compound	system	method	remark	result
CH$_{3}$OH* dissociation to CH$_{2}$OH* + H* on F/Mo(110) with 10.7 F atoms/nm²	1.12 nm² of surface per periodic cell	optB88-vdW//rev-vdW-DF2	not checked against measurements; the layer rearranges into a lower form than its reference; the layer rearranges into a higher form than its reference, and a lower one may exist; the layer has a lower arrangement that the search missed	reaction energy (each species adsorbed separately) 0.09 eV
reaction Ru(cymene)(chd)* + O* → Ru(cyclo[C(CH(CH3)2)CHCHC(CH2)CHCH])(chd)* + OH* on Ru(0001)	chd: 1,3-cyclohexadiene, cymene: p-cymene	optB88-vdW//rev-vdW-DF2	this method puts whole depositions too far uphill	reaction energy (each species adsorbed separately) -1.92 eV
surface step cyclo[CH(SiCl$_{2}$)CHCHCHCH]* → (Cp)* + SiCl$_{2}$* on the Si-terminated C54-TiSi$_{2}$(111) surface	-	r2SCAN+rVV10//rev-vdW-DF2	not checked against measurements; the surface itself rearranges	reaction energy (each species adsorbed separately) -0.10 eV
methylated amorphous SiO$_{2}$ with 2.8 Si-CH$_{3}$/nm² and 1.4 OH/nm² (model of SiOCH)	reaction O-H* + IMe → O* and (IMe·H)* (IMe = 1,3-dimethylimidazol-2-ylidene), cell footprint 1.45 nm²	optB88-vdW//r2SCAN+rVV10	not checked against measurements; one patch of a glass that a learned potential made; the slab may have a lower form	reaction energy (from the separated reactants to the adsorbed products) -1.64 eV